crystal & space group & system & method & ⟨d(B–As)⟩ (defect B, 4 neighbors, 64-site cell, 1 k-point) [Å] & net integrated spin magnetization [μB] \\
\hline
zinc-blende GaAs & F-43m, no. 216 & As_Ga–B_Ga, charge +2, Cs symmetry & r2SCAN & 2.176 & 0 \\